Co1 Hf1 V1 in Amm2 by DFT (r2SCAN) -> calculated band gap with spin-orbit coupling 0.00 eV
Nb1 Pd2 Pt9 in P4/mmm by DFT (r2SCAN) -> calculated band gap with spin-orbit coupling 0.00 eV
LaPd8Bi2 in Immm by DFT (r2SCAN) -> calculated band gap with spin-orbit coupling 0.00 eV
Ta6CrPt in I4/mmm by DFT (r2SCAN) -> calculated band gap with spin-orbit coupling 0.00 eV